Simulation summary

| compound | symmetry | case | functional | ionization potential [eV] |
|---|---|---|---|---|
| CsBrF6 | R-3m | (11-20) surface, 11.5 Å film | PBEsol | 8.09 |